DFT results

According to r2SCAN+rVV10, the ML GaS/ML Ga2Te3 vdW heterostructure (Ga2Te3 in the polar α-In2Se3 phase) (GaS (2×2) rotated 30° on the six-coordinate face of the polar monolayer (√3×√3), the latter strained to match and polarized away from the interface) (remark: not checked against measurements) has a conduction band edge difference (GaS minus polar layer) of 1.252 eV and a conduction band minimum of GaS relative to the vacuum level below the polar layer of -2.905 eV.